Computed values

crystal & space group & case & theory & shortest W-W distance (among the unstrained crystal's neighbours, at the highest stress) [Å] & longest W-W distance (among the unstrained crystal's neighbours, at the highest stress) [Å] \\
\hline
cubic W & Im-3m, #229 & stretched along [111] with all other stress components relaxed to a constant 4 GPa hydrostatic pressure, stress and strain in excess of their hydrostatic values & DFT-r2SCAN & 2.68 & 3.41 \\